{"formula": "hexagonal RhY6Sb2", "sg": "P-62m", "xc": "r2SCAN+rVV10", "average Bader volume of Y [Å³]": 19.8, "average Bader volume of Rh [Å³]": 40.1, "average Bader volume of Sb [Å³]": 42.2}
{"formula": "Y2Co4InGe3", "sg": "P-4m2", "xc": "r²SCAN", "average Bader volume of Y [Å³]": 15.2, "average Bader volume of Co [Å³]": 15.2, "average Bader volume of In [Å³]": 18.9, "average Bader volume of Ge [Å³]": 18.5}
{"formula": "orthorhombic AlGe", "sg": "Imm2", "xc": "r²SCAN", "average Bader volume of Al [Å³]": 9.6, "average Bader volume of Ge [Å³]": 33.7}
{"formula": "cubic BiLiRb2F6", "sg": "Fm-3m", "xc": "r²SCAN", "average Bader volume of Rb [Å³]": 24.4, "average Bader volume of Li [Å³]": 3.1, "average Bader volume of Bi [Å³]": 16.5, "average Bader volume of F [Å³]": 15.7}
{"formula": "tetragonal RuTa2Si2", "sg": "P4/mbm", "xc": "r²SCAN", "average Bader volume of Ta [Å³]": 14.5, "average Bader volume of Ru [Å³]": 18.9, "average Bader volume of Si [Å³]": 13.4}
{"formula": "monoclinic BSeF", "sg": "C2/m", "xc": "r2SCAN+rVV10", "average Bader volume of B [Å³]": 4.7, "average Bader volume of Se [Å³]": 27.8, "average Bader volume of F [Å³]": 16.2}
{"formula": "LaAcRh4", "sg": "F-43m", "xc": "r²SCAN", "average Bader volume of La [Å³]": 19.6, "average Bader volume of Ac [Å³]": 21.5, "average Bader volume of Rh [Å³]": 18.5}
{"formula": "triclinic PdNiSe2", "sg": "P-1", "xc": "r²SCAN", "average Bader volume of Ni [Å³]": 12.1, "average Bader volume of Pd [Å³]": 20.3, "average Bader volume of Se [Å³]": 25.4}
{"formula": "tetragonal Ru3NbTa4", "sg": "P4/mmm", "xc": "r²SCAN", "average Bader volume of Ta [Å³]": 14.3, "average Bader volume of Nb [Å³]": 15.3, "average Bader volume of Ru [Å³]": 18.8}
{"formula": "Li4AlNbO6", "sg": "C2", "xc": "r²SCAN", "average Bader volume of Li [Å³]": 2.9, "average Bader volume of Al [Å³]": 3.2, "average Bader volume of Nb [Å³]": 8.6, "average Bader volume of O [Å³]": 13.7}
{"formula": "cubic ReTi", "sg": "Pm-3m", "xc": "r²SCAN", "average Bader volume of Ti [Å³]": 9.0, "average Bader volume of Re [Å³]": 20.9}
{"formula": "CaPt2In", "sg": "P63/mmc", "xc": "r²SCAN", "average Bader volume of Ca [Å³]": 12.7, "average Bader volume of Pt [Å³]": 24.9, "average Bader volume of In [Å³]": 18.9}
{"formula": "trigonal Al2Tl2Sb2O7", "sg": "P-3m1", "xc": "r²SCAN", "average Bader volume of Tl [Å³]": 28.2, "average Bader volume of Al [Å³]": 3.5, "average Bader volume of Sb [Å³]": 25.1, "average Bader volume of O [Å³]": 17.1}
{"formula": "hexagonal La3NaSiS7", "sg": "P6_3", "xc": "r²SCAN", "average Bader volume of Na [Å³]": 7.8, "average Bader volume of La [Å³]": 21.1, "average Bader volume of Si [Å³]": 5.5, "average Bader volume of S [Å³]": 28.6}
{"formula": "monoclinic Cu2SbCl6", "sg": "C2", "xc": "r2SCAN+U+rVV10", "average Bader volume of Cu [Å³]": 13.9, "average Bader volume of Sb [Å³]": 19.6, "average Bader volume of Cl [Å³]": 28.9}
{"formula": "tetragonal Ru2Mg5La", "sg": "P4_2/ncm", "xc": "r²SCAN", "average Bader volume of La [Å³]": 24.5, "average Bader volume of Mg [Å³]": 9.3, "average Bader volume of Ru [Å³]": 48.8}
{"formula": "trigonal MnCu2Ac3O9", "sg": "P-3m1", "xc": "r2SCAN+U", "average Bader volume of Cu [Å³]": 7.5, "average Bader volume of Mn [Å³]": 6.5, "average Bader volume of Ac [Å³]": 19.6, "average Bader volume of O [Å³]": 11.3}
{"formula": "hexagonal Ga3Pt2Y", "sg": "P6/mmm", "xc": "r²SCAN", "average Bader volume of Y [Å³]": 15.7, "average Bader volume of Pt [Å³]": 21.4, "average Bader volume of Ga [Å³]": 15.4}
{"formula": "hexagonal In2Mg3Ca3", "sg": "P-62m", "xc": "r²SCAN", "average Bader volume of Ca [Å³]": 16.8, "average Bader volume of Mg [Å³]": 25.8, "average Bader volume of In [Å³]": 54.3}
{"formula": "VNiZn", "sg": "I4mm", "xc": "r²SCAN", "average Bader volume of V [Å³]": 11.1, "average Bader volume of Ni [Å³]": 12.8, "average Bader volume of Zn [Å³]": 13.1}
{"formula": "YIn3Te4", "sg": "R-3m", "xc": "r2SCAN+rVV10", "average Bader volume of Y [Å³]": 16.7, "average Bader volume of In [Å³]": 25.2, "average Bader volume of Te [Å³]": 40.2}
{"formula": "orthorhombic AuRhCa", "sg": "Imma", "xc": "r²SCAN", "average Bader volume of Ca [Å³]": 13.4, "average Bader volume of Rh [Å³]": 21.1, "average Bader volume of Au [Å³]": 23.1}
{"formula": "monoclinic GaAuCa2", "sg": "P2_1/m", "xc": "r²SCAN", "average Bader volume of Ca [Å³]": 15.7, "average Bader volume of Au [Å³]": 38.3, "average Bader volume of Ga [Å³]": 34.0}
{"formula": "SrTeSe3", "sg": "Pnma", "xc": "r2SCAN+rVV10", "average Bader volume of Sr [Å³]": 19.4, "average Bader volume of Te [Å³]": 22.8, "average Bader volume of Se [Å³]": 30.8}